Simulation summary

YAgSb2 (P4/nmm), (102) facet, AgSb termination above Y by DFT-r2SCAN -> vacuum work function 4.16 eV